DFT results

crystal & symmetry & method & excess of the least direct gap over the band gap by DD-r2SCANH [eV] \\
\hline
columbite-type CaNb$_2$O$_6$ & - & DD-r2SCANH with spin-orbit coupling & 0.06 \\
Na2CdTiS4 & I-4 & DD-r2SCANH with spin-orbit coupling & 0.42 \\
cubic SrCl$_2$ & - & DD-r2SCANH with spin-orbit coupling & 0.16 \\
RbIBr$_2$ & #166 & DD-r2SCANH with spin-orbit coupling & 0.38 \\
Cs$_2$LiPS$_4$ & #36 & DD-r2SCANH with spin-orbit coupling & 0.02 \\
AgZn2InTe4 & Pmn21 & DD-r2SCANH with spin-orbit coupling & 0.00 \\
antiperovskite Sr$_3$BiN & - & DD-r2SCANH with spin-orbit coupling & 0.00 \\
H$_3$SI & #160 & DD-r2SCANH with spin-orbit coupling & 0.15 \\
Na$_2$MgSiS$_4$ & #7 & DD-r2SCANH & 0.25 \\
2H-LiNbSe$_2$ & - & DD-r2SCANH with spin-orbit coupling & 0.60 \\
GeF$_3$ & #2 & DD-r2SCANH with spin-orbit coupling & 0.30 \\
Ag3PS4 & Pmn21 & DD-r2SCANH with spin-orbit coupling & 0.00 \\